First-principles data

| compound | case | theory | remark | ΔBE_initial(Cl 2p3/2) vs. Cl bonded to W in WCl₆(g) [eV] |
|---|---|---|---|---|
| amorphous SiO₂ with a surface OH density of 4.1 nm⁻² | Cl atom (in Cl4W; bonded to W; one of 4 alike) of the adsorbed product of the step O-H* + O-WCl5* → (O)2WCl4* + HCl (earlier: WCl6 binds at O-H and loses Cl as HCl), coverage 0.69 per nm² | r2SCAN ΔSCF on r2SCAN+rVV10 geometries | not checked against measurements; one small patch, and a learned potential made the glass; the surface is metastable, as it has a lower form; the product may have lower forms | -0.52 |